Simulation summary

r²SCAN on r²SCAN+rVV10 geometries predicts that a surface Ni atom (bonded to 4 Si, and to C of the adsorbate; level with the adsorbate-free surface's top heavy atom) beside reacted CF3COOH (split into OH (on Si) and C2F3O (on Ni and Si)) on NiSi(010) (clean surface, Pnma indexing, b = shortest axis) (θ = 0.89 nm⁻²) (remark: the thin slab distorts; the surface is metastable, as it has a lower form; other products may be lower) has a Ni Bader charge (ground state) of -0.39 e and a Bader charge on core-ionised Ni, counting the hole's positive charge of -0.04 e.
r²SCAN on r²SCAN+rVV10 geometries gives a surface Ni atom (bonded to 6 Al and 3 Ni, and to S of the adsorbate; 0.2 Å below the adsorbate-free surface's top heavy atom; one of 2 alike) beside reacted SF4 (split into S (on Al and Ni), 2 × F (on Al and Ni) and 2 × F (on Al)) on bare NiAl(110) surface (θ = 1.08 nm⁻²) (remark: other products may be lower) a Ni Bader charge (ground state) of -1.50 e and a Bader charge on core-ionised Ni, counting the hole's positive charge of -0.77 e.
DFT (r2SCAN) predicts that interstitial Ni in a-SiN:H with 20 at.% H (+1 charge state, average over supercells) (remark: the glass is a bond-switching model) has a Bader charge of Ni at the transition state of migration of 0.59 e, a total magnetic moment at the transition state of migration of 1 μ_B, a d_NN(Ni) at the migration transition state of 1.96 Å and a host strain energy at the saddle point of the hop of 0.77 eV.
DFT (r2SCAN) predicts that Ni_i in amorphous Ni50Zr50 (largest-void insertion with ionic relaxation, mean of the per-site values) (remark: a learned potential made the glass) has a net Bader charge on Ni in the relaxed resting position of -1.05 e, a volume assigned to nickel at rest by Bader partitioning of the charge density of 15.8 Å³, a m_Ni at the local minimum of 0.0 μ_B and a nearest-neighbor distance of Ni in the relaxed structure of 2.36 Å.
DFT (r2SCAN) predicts that substitutional Ni on the N site in cubic TiN (Fm-3m, #225) has a Ni Bader charge of -1.28 e, a Ni magnetic moment of 0.0 μ_B, an Ω_rel of 8.4 Å³ and a nearest Ni–Ti separation of 2.25 Å.
DFT (r2SCAN) predicts that Ni on Ag's site at the coherent twin boundary on (111) in Ag (Fm-3m) has a Bader charge of Ni at the site nearest the fault plane of 0.05 e, a shortest interatomic distance from Ni at the site adjacent to the fault plane (closest site) of 2.839 Å, a Bader charge on Ni in the bulk-like region far from the fault of 0.06 e, a nearest-neighbor distance of Ni far from the fault of 2.836 Å and a ΔV_rel at a site remote from the fault plane of -7.2 Å³.
DFT-PBEsol gives (110) cleavage with Ni replacing Fe atoms at the fracture plane in cubic Fe (Im-3m, #229) (nickel sheet concentration 4.55/nm², equivalent to 1 in every 4 primitive planar cells, neutral supercell, to be split at an interlayer distance of 1.97 Å, Ni in the still intact crystal) a Ni Bader charge of -0.30 e, a nearest Ni–Fe separation of 2.415 Å, a Ni magnetic moment of 0.93 μ_B and an expansion perpendicular to the sheet of 0.04 Å.
DFT (r2SCAN) predicts that substitutional Ni on the Si site in tetragonal MoSi2 (I4/mmm, #139) has a Ni Bader charge of -0.28 e, a Ni magnetic moment of 0.51 μ_B, an Ω_rel of -0.2 Å³, a nearest Ni–Si separation of 2.45 Å and a nearest Ni–Mo separation of 2.66 Å.
r²SCAN+rVV10 gives single Ni adatom on free-standing pristine graphene (adsorbed state, relaxed) a net Bader charge of Ni of 0.49 e, a Hirshfeld-partitioned spin magnetization on Ni of 0.00 μ_B, a net spin moment of 0 μ_B and a closest Ni–C distance of 2.09 Å.
r²SCAN+rVV10 predicts that one Ni adatom on free-standing monolayer 1H-MoS2 with a 21.8° pentagon-heptagon tilt boundary containing Mo-Mo bonds (adsorbed state, relaxed) has a net Bader charge of Ni of 0.10 e, a Hirshfeld-partitioned spin magnetization on Ni of 0.06 μ_B, a net spin moment of 0 μ_B, a closest Ni–S distance of 2.16 Å and a closest Ni–Mo distance of 2.48 Å.
DFT (r2SCAN) gives Ni_i in amorphous Si3N4 (charge state +2, averaged over the lowest-energy site in each cell) (remark: a learned potential made the glass; the guest binds to a flaw of the glass in some cells) a net Bader charge of Ni of 1.07 e and a net spin moment of 2 μ_B.
DFT (r2SCAN) predicts that Ni substituting for Ru at the unstable stacking fault for 1/3[-12-10] slip on (10-10) in hexagonal Ru (P6_3/mmc, #194) has a Bader charge of Ni at the site nearest the fault plane of 0.03 e, a shortest interatomic distance from Ni at the site adjacent to the fault plane (closest site) of 2.555 Å, a Bader charge on Ni in the bulk-like region far from the fault of 0.01 e, a nearest-neighbor distance of Ni far from the fault of 2.63 Å and a ΔV_rel at a site remote from the fault plane of -2.4 Å³.
DFT (r2SCAN) gives an extra Ni atom in amorphous SiO2 (charge +1, mean over cells) (remark: a learned potential made the glass) a Bader charge of Ni at the transition state of migration of 0.79 e, a total magnetic moment at the transition state of migration of 1 μ_B, a d_NN(Ni) at the migration transition state of 1.97 Å and a host strain energy at the saddle point of the hop of 0.56 eV.
DFT (r2SCAN) predicts that Ni on W's site in W2C (P-31m) has a Ni Bader charge of 0.24 e, a Ni magnetic moment of 0.0 μ_B, an Ω_rel of -2.9 Å³ and a nearest Ni–C separation of 2.01 Å.
DFT (r2SCAN) gives substitutional Ni on the N site in hexagonal TaN (P-6m2, #187) a Ni Bader charge of -0.93 e, a Ni magnetic moment of 0.11 μ_B, an Ω_rel of 9.9 Å³, a nearest Ni–Ta separation of 2.32 Å and a nearest Ni–N separation of 2.94 Å.
DFT (r2SCAN) gives Ni migration by the interstitial mechanism in TiC (Fm-3m) a Q_B(Ni, TS) from Bader charge analysis of -0.01 e, a Ni magnetic moment at the saddle point of 0.0 μ_B, a relaxation volume ΔV_rel at the transition state of 17.1 Å³, a shortest Ni–C separation in the transition-state geometry of 1.78 Å and a shortest Ni–Ti separation in the transition-state geometry of 1.99 Å.